DFT (LDA) run on Rb₂K₂Sr₃CaSb₄ (space group Fmm2, orthorhombic) (remark: doubtful: it includes the strain energy of another functional's geometry) finished: formation energy referenced to the P4mm phases of RbKCa₂Sb₂ and RbKSr₂Sb₂ = 2.819 meV/atom